Computed values

Calculations on Cl substituting for O (next to 1 Nb) in Mg3Nb2O8 (C2/m, monoclinic) (1 of 16 replaced) with PBEsol yield a net μ_spin per cell of 1 Bohr magnetons.
With r2SCAN+rVV10, we obtain for Mg substituting for Mn in CaMnF5 (C2/c) (1 in 4) (remark: not the ground state) a net μ_spin per cell of 11 Bohr magnetons and a highest spin moment of any atom of 3.190 Bohr magnetons.
With HISS, we obtain for Mn substituting for Ta (site 3 of 4) in Ta4V2C3 (P3m1, trigonal) (1 of 16 replaced) (remark: doubtful) a net μ_spin per cell of 3.484 Bohr magnetons.
Calculations on a neutral Cl interstitial in CsCdVCl6 (P312, trigonal) (cell size N_atoms = 27) with r²SCAN yield a net μ_spin per cell of 5 Bohr magnetons and a highest spin moment of any atom of 1.762 Bohr magnetons.
With AM05, we obtain for a neutral missing Bi atom in LiSrBi (Pnma, orthorhombic) (cell size N_atoms = 24) (remark: doubtful: the moment doesn't fit the electron count, so bands are partly filled on this k-mesh) a net μ_spin per cell of 0.803 Bohr magnetons and a highest spin moment of any atom of 0.089 Bohr magnetons.
With PBEsol+D3(BJ), we obtain for C substituting for O in CdIn2O4 (I41/amd) (1 in 16) (remark: doubtful: the moment doesn't fit the electron count, so bands are partly filled on this k-mesh) a net μ_spin per cell of 2.111 Bohr magnetons and a highest spin moment of any atom of 1.359 Bohr magnetons.
Calculations on Sn substituting for As in AsOF (Pna2_1, orthorhombic) (1 of 8 replaced) with LDA yield a net μ_spin per cell of 1 Bohr magnetons and a highest spin moment of any atom of 0.628 Bohr magnetons.
With PBEsol+SOC, we obtain for Ge substituting for O in wurtzite BeO (P6_3mc, hexagonal) (1 of 24 replaced) a net μ_spin per cell of 1.993 Bohr magnetons, a highest spin moment of any atom of 0.727 Bohr magnetons and a largest magnitude of the atomic orbital moment μL of 0.002 Bohr magnetons.
Calculations on Cr substituting for Ge in Zr3GeO8 (I-42m, tetragonal) (1 of 4 replaced) with r2SCAN+rVV10 yield a net μ_spin per cell of 2 Bohr magnetons and a highest spin moment of any atom of 1.655 Bohr magnetons.
Calculations on In substituting for Pt in K3PtH5 (P4/mbm, tetragonal) (1 of 4 replaced) with optPBE-vdW yield a net μ_spin per cell of 0.987 Bohr magnetons and a highest spin moment of any atom of 0.023 Bohr magnetons.
With SCAN+rVV10, we obtain for Se substituting for Cl in Rb2TiCl4Br2 (I4/mmm, tetragonal) (1 of 16 replaced) a net μ_spin per cell of 1 Bohr magnetons and a highest spin moment of any atom of 0.506 Bohr magnetons.
Calculations on a neutral missing Mg atom in MgY2ZrO6 (P2_1/c, monoclinic) (cell size N_atoms = 40) with LDA yield a net μ_spin per cell of 1.967 Bohr magnetons and a highest spin moment of any atom of 0.228 Bohr magnetons.